We ran PBEsol on TiSiC₂ (P6₃mc, #186) ([0001]–[112̄0] shear strain: +3.6%) and found that its mean distance to the nearest neighbour is 1.911 Å, its shortest distance from Ti to its first shell of neighbours is 1.961 Å and its longest distance from Ti to its first shell of neighbours is 2.103 Å. When Pt3S3TeSe2 (Cm) (-1.6% biaxial strain in the (001) plane) is calculated with HSE06, the computed band gap is 0.00 eV. We ran HSE12s on YAu (Cmcm) and found that its bulk modulus is 82 GPa. We ran rVV10 on TiFe2In (P4/mmm) (remark: without LO-TO splitting) and found that its top optical phonon is 286 cm⁻¹. We ran PBEsol on MnFePtNi₅ (P4/mmm, #123) and found that its net moment is 1.21 μB per atom. When Cu₂CdO₄ (I4₁/a, #88) is calculated with PBEsol+DMFT, the largest lasting moment of a d shell in the paramagnet is 0.017 μB and the largest instantaneous moment of a d shell is 0.830 μB. When HfTiCoIn (P4mm, #99) (uniaxially strained by -2% along [110]) is calculated with PBEsol, the density of states within about 0.2 eV of the Fermi level is 1.156 states/eV per atom, the mean Fermi velocity is 2.039 10⁵ m/s, the spin polarisation near the Fermi level is 5.18 %, the largest spin moment on one atom is 0.616 μB, the energy relative to the unstrained cell is 1.722 meV/atom and the uniaxial stress, positive in tension is -1.599 GPa. When CoVO₄ (Cmmm, #65) is calculated with PBEsol, the energy of formation is -1.82 eV per atom. When a free-standing 2D crystal of GeBiSbS₄ is calculated with GW (G₀W₀@r2SCAN), the computed band gap is 0.76 eV. When MgGa₂SiO₆ (R3, #146) is calculated with r²SCAN, the energy of formation is -2.53 eV per atom. We ran HSE06+D3(BJ) on C₄H₁₀N₂O₄ (Pccn, #56) ((010) biaxial strain, ε∥ = +2%, ε⊥ = 0) (remark: doubtful) and found that its hole mass (harmonic mean over directions) is 3.165 m_e. We ran r²SCAN on K₂AuCuSe₂ (C2/m, #12) ((010) in-plane biaxial strain of -0.75%) and found that its volume is 30.9 Å³ per atom.